non-crystalline Ge13Se47Te30S10 was studied in r²SCAN+rVV10 (remark: a learned potential made the glass), where its density equals 4.624 g/cm^3, its modulus of elasticity in tension equals 17.132 GPa, its average coordination number Z equals 2.330, its mean nearest-neighbour bond distance equals 2.481 Å and its formation energy equals -0.023 eV per atom.